DFT results

Task: estimate the HSEsol result for Ni1 Rh4 Sb3 Sr2 (space group P-4m2, tetragonal).
Answer: density of states N(E) averaged over approximately E_F ± 0.4 eV 0.545 states/eV per atom, spin polarization near the Fermi level -7.50 % and largest on-site spin moment 0.987 μB

Task: estimate the PBEsol result for S(O) (5-fold site) in Ba4 Ir2 O9 (space group P-3m1, trigonal) (1/18 substitution).
Answer: density of states N(E) averaged over approximately E_F ± 0.4 eV 0.519 states/eV per atom, spin polarization near the Fermi level -2.55 %, total spin magnetic moment of the cell 6.437 μB and largest on-site spin moment 0.801 μB

Q: What does r2SCAN give for a neutral Ag vacancy (next to 11 Ag and 1 P) in Ag8P (space group I4/mmm) (27-atom cell)?
A: The density of states N(E) averaged over approximately E_F ± 0.4 eV is 0.286 states/eV per atom.

Q: What does PBEsol give for Ni(Ir) in Ir1 Ru1 (space group I4_1/amd, tetragonal) (1/16 substitution)?
A: The density of states N(E) averaged over approximately E_F ± 0.4 eV is 0.982 states/eV per atom.

Q: What does r2SCAN give for neutral V(Hf) (site 2 of 3) in C7 Hf6 Nb1 (space group R-3m, rhombohedral) (calculated in a cell of 42 atoms)?
A: The density of states N(E) averaged over approximately E_F ± 0.4 eV is 0.260 states/eV per atom.

Task: estimate the BEEF-vdW result for Co(Ni) in Ag3 Cu2 Ni1 Sn2 (space group P-4m2, tetragonal) (1/4 substitution).
Answer: density of states N(E) averaged over approximately E_F ± 0.4 eV 0.406 states/eV per atom

Task: estimate the HSE06+D3(BJ) result for Pt4 Se10 Ti1 (space group P-3m1, trigonal).
Answer: density of states N(E) averaged over approximately E_F ± 0.4 eV 0.123 states/eV per atom

Task: estimate the HSE06 result for neutral V(Cu) in Cu2 Pd7 (space group P-31m, trigonal) (calculated in a cell of 27 atoms).
Answer: density of states N(E) averaged over approximately E_F ± 0.4 eV 0.833 states/eV per atom

Task: estimate the r²SCAN+SOC result for Si(Al) (14-fold site) in Al8 Fe4 Np1 (space group I4/mmm, tetragonal) (6.25% Si substitution).
Answer: density of states N(E) averaged over approximately E_F ± 0.4 eV 0.569 states/eV per atom, total spin magnetic moment of the cell 19.2 μB, largest on-site spin moment 3.160 μB and magnitude of the largest atomic orbital magnetic moment 1.386 μB

Q: What does HSE06 give for Ca substituting for Sr in SrPt2Si (space group P3212) (1 in 9)?
A: The density of states N(E) averaged over approximately E_F ± 0.4 eV is 0.301 states/eV per atom.

Q: What does HSE06 give for Eu(Ba) in Ba2 O6 Ru1 Sc1 (space group Fm-3m, cubic) (1/6 substitution) (remark: not the ground state)?
A: The density of states N(E) averaged over approximately E_F ± 0.4 eV is 0.115 states/eV per atom, the spin polarization near the Fermi level is -19.11 %, the total spin magnetic moment of the cell is 15.6 μB and the largest on-site spin moment is 6.768 μB.

Q: What does optB88-vdW give for a neutral N interstitial in Sr3PtSn3 (space group P-1) (28-atom cell)?
A: The density of states N(E) averaged over approximately E_F ± 0.4 eV is 0.443 states/eV per atom.